Formula  Symmetry  Method  Calculated band-gap energy [eV]
CuIn3Sb2Se2  P-4m2  r2SCAN+rVV10  0.00